First-principles data

- PbSiCTe [R3m, no. 160], 2D sheet, 1 layer: rVV10 calculated E_g (direct) 0.763 eV
- Na6SnWO8 [P2, no. 3]: PBE0@PBE calculated widest band gap in the vicinity of the Fermi level 5.226 eV, calculated gap between the highest occupied and lowest unoccupied levels 5.226 eV
- tungsten mononitride (WN) [P6_3mc, no. 186]: PBE average DOS within approximately ±0.4 eV of the Fermi level 0.654 states/eV per atom
- ordered Sc0.5Al0.5N [P4/mmm, no. 123]: PET-OMAD-S+D3(BJ) (machine-learned potential) G_H 193.1 GPa, VRH Young's modulus 449.7 GPa, mixing energy relative to ScN and AlN in the Fm-3m structure 193.3 meV atom⁻¹, ν_VRH 0.164, longitudinal sound speed in the polycrystalline material 10.59 km/s, aggregate shear-wave velocity V_S 6.708 km/s
- MgInAlO4 [Imma, no. 74], neutral point defect O_i, 28-atom cell: PBEsol calculated widest band gap in the vicinity of the Fermi level 2.506 eV, calculated gap between the highest occupied and lowest unoccupied levels 2.506 eV
- GaAl2P2As [P1, no. 1], neutral point defect Ga_Al (site 2 of 4), 24-atom cell: PBE average displacement of first-nearest-neighbor atoms away from the defect site 0.006 Å, displacement d_max of the most displaced host atom 0.009 Å
- (100) SnPb3Se2Te2 surface [C2/m, no. 12], 21.6 Å film: HSE06@PBE ionization potential (IP) 4.08 eV
- (11-20) ordered In0.5Al0.5P0.5As0.5 surface [R3m, no. 160], 6.1 Å film: HSE06@PBE conduction band minimum below the vacuum level 4.60 eV